{"formula": "Ga₂AgCuPt₄", "sg": "Cmmm", "xc": "r²SCAN+D3(BJ)-ATM", "remark": "doubtful: the cell and its end members may not have kept one structure", "E_mix (ref. Pt₂CuGa and Pt₂AgGa, both I4/mmm) [meV atom⁻¹]": 11.83}